First-principles data

## Ba<sub>2</sub>NaO<sub>10</sub>Ta<sub>3</sub> in I-4m2
HSE06 results
calculated band gap: 3.41 eV

## LaNTeZn in P6<sub>3</sub>mc
an optimally tuned hybrid (PBE-based) results
tuned share of exact exchange at short range: 14.0 %
spread of the Wannier function that it's tuned on: 2.53 Å²

## CrK<sub>3</sub>O<sub>8</sub> in I-42m
r²SCAN+U results
remark: the magnetic order is undecided
net moment: 0.08 μB per atom

## Cs2TeO3 in P21/m
a learned potential, on a structure that the potential relaxed and DFT didn't results
volume by a learned potential, on a structure that it relaxed and DFT didn't: 26.71 Å³ per atom
formation energy by a learned potential, on a structure that it relaxed and DFT didn't: -1.593 eV per atom
energy above rivals by a learned potential, on a structure that it relaxed and DFT didn't: 94 meV per atom

## Ag<sub>4</sub>F<sub>5</sub>Li<sub>3</sub> in P-3m1
r2SCAN results
density: 6.64 g/cm³
energy above competing phases: 13 meV/atom
cohesive energy: 3.71 eV/atom
states at Fermi level: 0.05 per eV per atom

## F<sub>4</sub>Li<sub>2</sub>Mg in R-3m
r²SCAN+rVV10 results
density: 2.44 g/cm³
energy above competing phases: 159 meV/atom
cohesive energy: 4.56 eV/atom

## EuInAlS4 in Ama2
r²SCAN+rVV10 results
energy of formation: -1.45 eV per atom

## fluorite CdF2 in Fm-3m
HSE06 results
net moment: 0.00 μB per atom